Calculated properties

HISS predicts that the (100) Cu₈Pd surface (I4/mmm, no. 139) (thickness t = 11.5 Å) (remark: doubtful) has an E_vac − EF of 4.36 eV.